Crystal	Space group	System	Theory	Work function [eV]
PdTa2Te6	C2/m	sheet, 1 layer	optPBE-vdW	4.9
tetragonal V2Se	P4/nmm, No. 129	freestanding sheet, number of layers: 1	rVV10	4.2